With DFT-PBE, we obtain for LaMn4Al8 in I4/mmm an energy of formation of -0.3 eV/atom.